Calculated properties

compound; system; theory; remark; thermochemical threshold at 0 K [eV]
gas-phase ion-pair formation e⁻ + In(OH)(Me-amd)2 → In(Me-amd)2⁺ + OH⁻ + e⁻; Me-amd: N,N'-dimethylacetamidinato; ωB97M-V//ωB97X-D3(BJ); not checked against measurements; 7.03
gas-phase dissociative ionization e⁻ + LaCl2(OtBu) → LaCl2⁺ + OtBu + 2 e⁻; -; B2GP-PLYP-D3(BJ)//ωB97X-D3(BJ); not checked against measurements; 11.07
gas-phase dissociative ionization e⁻ + Ti(NMe2)3(SMe) → Ti(NMe2)2(SMe) + NMe2⁺ (rearranged) + 2 e⁻; -; PBE0-D3(BJ)//ωB97X-D3(BJ); not checked against measurements; 9.17
the gas-phase dissociative electron attachment e⁻ + TiF4(NH3) → TiF3(NH3) + F⁻; -; CCSD(T)//ωB97X-D3(BJ); not checked against measurements; 2.17
gas-phase dissociative ionization e⁻ + NbPhCl4 → NbPhCl3⁺ + Cl + 2 e⁻; -; ωB97M-V//ωB97X-D3(BJ); not checked against measurements; 10.19
gas-phase ion-pair process e⁻ + WF4(NH2) → WF4⁺ + NH2⁻ + e⁻; -; CCSD(T)//ωB97X-D3(BJ); not checked against measurements; 11.92
the gas-phase ion-pair formation e⁻ + Mg(EtCp)(NH2) → Mg(NH2)⁺ + EtCp⁻ + e⁻; -; r2SCAN-D4//ωB97X-D3(BJ); not checked against measurements; 8.91
gas-phase ion-pair formation e⁻ + WOCl4·C5H5N → WOCl4⁻ + C5H5N⁺ + e⁻; py: pyridine; B2GP-PLYP-D3(BJ)//ωB97X-D3(BJ); not checked against measurements; 6.80
the gas-phase dissociative ionization e⁻ + Hf(NiPr2)(OMe)3 → Hf(NiPr2)(OMe)2 + OCH3⁺ (rearranged) + 2 e⁻; -; B2GP-PLYP-D3(BJ)//ωB97X-D3(BJ); not checked against measurements; 12.40
the gas-phase dissociative electron attachment e⁻ + TeH(NiPr2) → TeH⁻ + NiPr2; -; B2GP-PLYP-D3(BJ)//ωB97X-D3(BJ); not checked against measurements; -0.30
gas-phase dissociative electron attachment e⁻ + TeMe(NHtBu) → Te(NHtBu) + CH3⁻; -; CCSD(T)//ωB97X-D3(BJ); not checked against measurements; 2.10
gas-phase dissociative electron attachment e⁻ + GaH2(hmds) → GaH(hmds) + H⁻; hmds: bis(trimethylsilyl)amido; B2GP-PLYP-D3(BJ)//ωB97X-D3(BJ); not checked against measurements; 2.80
the gas-phase dissociative electron attachment e⁻ + GeMe3(dmp) → GeMe2(dmp)⁻ + CH3; dmp: 3-dimethylaminopropyl; B2GP-PLYP-D3(BJ)//ωB97X-D3(BJ); not checked against measurements; 2.14
the gas-phase dissociative ionization e⁻ + Y(iPr-fmd)3 → Y(iPr-fmd)2⁺ + iPr-fmd + 2 e⁻; iPr-fmd: N,N'-diisopropylformamidinato; B2GP-PLYP-D3(BJ)//ωB97X-D3(BJ); not checked against measurements; 9.46
gas-phase dissociative electron attachment e⁻ + SbMe2(NEt2) → SbMe(NEt2)⁻ + CH3; -; B2GP-PLYP-D3(BJ)//ωB97X-D3(BJ); not checked against measurements; 1.45
hfac⁻ formation by DEA to gaseous CuF(1,1,1,5,5,5-hexafluoropentane-2,4-dionato), with CuF as the neutral co-fragment; hfac: hexafluoroacetylacetonato; B2GP-PLYP-D3(BJ)//ωB97X-D3(BJ); not checked against measurements; -1.26
gas-phase dissociative electron attachment e⁻ + SnMe2(tBu) → SnMe2⁻ + tBu; -; CCSD(T)//ωB97X-D3(BJ); not checked against measurements; 0.60
gas-phase ion-pair formation e⁻ + MgCp(SiH3) → Mg(SiH3)⁺ + Cp⁻ + e⁻; -; ωB97M-V//ωB97X-D3(BJ); not checked against measurements; 8.25
the gas-phase dissociative ionization e⁻ + AlCl2(dmp) → AlCl(dmp)⁺ + Cl + 2 e⁻; dmp: 3-dimethylaminopropyl; CCSD(T)//ωB97X-D3(BJ); not checked against measurements; 10.71
gas-phase ion-pair formation e⁻ + MnCp(CO)2(NCMe) → MnCp(CO)(NCMe)⁻ (rearranged) + CO⁺ + e⁻; NCMe: acetonitrile; ωB97M-V//ωB97X-D3(BJ); "not checked against measurements; the double hybrid and the other functionals disagree; a ground state's spin is unsure; spin-contaminated"; 14.72
dissociative electron attachment to gas-phase Mn(NH2)(CO)3 forming NH2⁻ and Mn(CO)3; -; CCSD(T)//ωB97X-D3(BJ); "not checked against measurements; some of this molecule's thresholds have a large triples correction; spin-contaminated"; 3.10
gas-phase dissociative ionization e⁻ + AlMe2(dmp) → AlMe2⁺ + dmp + 2 e⁻; dmp: 3-dimethylaminopropyl; CCSD(T)//ωB97X-D3(BJ); not checked against measurements; 10.64
gas-phase ion-pair formation e⁻ + V(NtBu)Cl3 → V(NtBu)Cl2⁺ + Cl⁻ + e⁻; -; r2SCAN-D4//ωB97X-D3(BJ); not checked against measurements; 8.47
gas-phase ion-pair dissociation e⁻ + ZrF4(AsH3) → ZrF3(AsH3)⁺ + F⁻ + e⁻; -; CCSD(T)//ωB97X-D3(BJ); not checked against measurements; 9.66